Task: estimate the HSE06-D3(BJ)//r²SCAN+rVV10 with a ωB97M-V cluster correction result for the etch step (*Si)GeBr3 + Br(g) → *Si• + GeBr4(g) (Br• breaking the last Ge-Si back bond, from the Ge side) on Si(111), with one H on each top Si atom (1.15 nm² cell) (remark: r2SCAN+rVV10 missed its lab check on barriers; a barrierless path may exist; its electronic state is in doubt; semilocal DFT tends to lower or remove radicals' barriers; without the halogen atom's spin-orbit coupling).
Answer: ETS − E_separated reactants 0.55 eV

Q: What does r²SCAN+rVV10 give for a surface Ge atom (bonded to 3 Ge, and to Zn of the adsorbate; 0.4 Å below the adsorbate-free surface's top heavy atom; one of 2 alike) beside the adsorbed product of the step ZnEt* → Zn* + Et* (earlier: ZnEt2 dissociates at its bond to Et) on bare Ge(100), with buckled dimers (p(2×2)) (coverage 0.78 per nm²) (remark: the product may have lower forms)?
A: The shortest Ge-Ge bond distance is 2.46 Å, the max. Ge-Ge bond distance is 2.63 Å and the Ge–Zn bond length to the adsorbate is 2.51 Å.

Task: estimate the r2SCAN result for Ru at the Σ9 (114)[1-10] symmetric tilt grain boundary in fcc Ir (most stable site, one solute atom per 1.25 nm²).
Answer: minimum Ru-Ir distance from the solute 2.68 Å, net Bader charge of the Ru solute 0.39 e and Voronoi cell volume of the Ru solute 14.1 Å3

Q: What does HSE06 on r²SCAN+rVV10 geometries give for tetragonal ZrO2 in P42/nmc with Mg at 3.12% of the cation sites, compensating O vacancies at 1.56% and non-compensating O vacancies at 1.56% of the O sites (fully relaxed Zr31MgO62 supercell, one special quasi-random structure) (remark: the same calculation in r2SCAN+rVV10 missed its lab check)?
A: The total energy relative to the ferroelectric orthorhombic phase (Pca21) is 17.4 meV per formula unit.

Task: estimate the HSE06 ΔSCF on r²SCAN+rVV10 geometries result for an O atom (in C3H9O4Si; bonded to 2 O) of the adsorbed product of the step O-SiMe2(OMe)* + O3 → O-SiMe(OMe)(OOOMe)* (earlier: SiMe2(OMe)2 binds at O-H and loses OMe as MeOH) on hydroxylated α-cristobalite SiO2(101) (single silanols, 4.9 OH/nm²) (at a coverage of 0.61/nm²) (remark: not checked against measurements; the product may have lower forms; less sure, as electrons probably drifted into a level that the hole pulls down).
Answer: O 1s CLS vs. O bonded to 2 O in gas-phase O3 -6.47 eV

Task: estimate the r²SCAN on HSE06 geometries result for a complex of a scandium-for-hafnium substitution and a carbon-for-oxygen substitution in monoclinic hafnium(IV) oxide (space group P2_1/c, no. 14) (charge 0, spin 1/2, on the O site with 3 Hf at a mean 2.08 Å, about C1 symmetry, nucleus: O with 3 Hf at 2.04 to 2.11 Å, 2.73 Å from the atom with the most spin).
Answer: eQV_zz/h at the ¹⁷O nucleus 0.87 MHz and N↑ − N↓ in the atom's Voronoi cell 0.041 electrons

Q: What does r2SCAN give for the O atom (of those within 4 Å) whose 1s level changes most at an O vacancy holding one H (charge -1; with two electrons trapped on metals) in amorphous ternary oxide containing indium and zinc in a mole ratio of 1 to 5 (remark: such values missed their lab check; a learned potential made the glass; most sites may ionize in a larger cell; some sites include a lasting rearrangement of the glass; most sites are probably less stable than at charge +1)?
A: The mean magnitude of the nuclear quadrupole coupling constant C_Q of ¹⁷O over the 6 sites bonded to 4 Zn is 2.68 MHz.

Task: estimate the r²SCAN with HSE06 band edges result for an iridium-for-tantalum substitution in Aurivillius-phase strontium bismuth tantalum oxide (space group Cmc2_1, no. 36) (using elemental reference phases for the atomic chemical potentials) (remark: not checked against measurements).
Answer: defect formation enthalpy with the Fermi energy at midgap 8.69 eV and preferred defect charge q with the electron chemical potential at mid-gap 0.00 e